Computed values

DFT-r2SCAN gives the (001) surface of PdAu2 (I4/mmm) (6.0 Å film) a work function Φ of 5.18 eV.
DFT-PBEsol gives the (001) surface plane of S-phase MgCuAl2 (3.5-Å-thick slab) a work function Φ of 4.11 eV.